Calculated properties

HSE gives W2MoTe2Se4 in No. 38 a calculated electronic band gap of 1.63 eV.

r2SCAN+rVV10 predicts that YThSb2Te2 in No. 99 has an enthalpy of formation of -1.30 eV atom⁻¹.

GGA-PBEsol predicts that L12 ThRh3 has an ω_ln of 14.6 meV and a λ_ep⟨(ħω)²⟩ of 79 meV².

r²SCAN predicts that LiSrSnSi in No. 63 has a calculated electronic band gap of 0.00 eV.

r2SCAN+rVV10 predicts that Ca3GeBr2 in No. 71 has a crystallographic density D_x of 3.43 g/cm^3, an energy above the convex hull of competing phases of 18 meV atom⁻¹ and an E_coh per atom of 3.78 eV atom⁻¹.

the Bethe-Salpeter equation (on r2SCAN's bands) gives Cs2LiVO4 in No. 36 (gap: G0W0) a S_1 exciton binding energy (BSE) of 2.717 eV, an energy separation from S_1 to the first bright excitonic state of 363 meV, an energy of the first non-dark singlet exciton relative to the lowest singlet of 99 meV, a total oscillator strength f_tot of the first bright exciton of 0.29 per nm³, a lowest bright exciton oscillator strength for optimally polarised light of 0.9 per nm³ and an E(S_1) − E(T_1) of 330.0 meV.

r2SCAN+rVV10 predicts that AcH3 in P63/m has a net magnetic moment μ of 0.00 μB per atom.

In the lab, Cu2MgSiS4 (Pmn21) shows a density of 3.392 g/cm³ (orthorhombic, from X-ray cell). r²SCAN predicts that wurtz-stannite Cu2MgSiS4 has a crystallographic density D_x of 3.43 g/cm^3, an energy above the convex hull of competing phases of 2 meV atom⁻¹ and an E_coh per atom of 4.09 eV atom⁻¹.

BSE on r2SCAN gives (NO2)H3F4 in No. 146 a N K-edge XLD of 23.284 Mb and an E_CBM − E_peak for the first N K-edge XANES peak (BSE) of 10 eV.

r²SCAN predicts that LiCaAl4 in No. 216 has a net magnetic moment μ of 0.00 μB per atom.

r²SCAN predicts that La3Ga5SiO14 in No. 143 has an average volume per atom of 12.8 A^3/atom.

r2SCAN, of the electrons alone, at long wavelengths predicts that fergusonite-type SmTaO4 has a n of 2.073 and a Δn of 0.108.